Crystal, Symmetry, Method, Remark, Average distance between Cr and its 6 nearest neighbours [angstrom], Average distance between Ni and its 6 nearest neighbours [angstrom]
In3Cr2NiO6 (indium chromium nickel oxide), C2/m, r²SCAN, not the ground state, 1.980, 2.036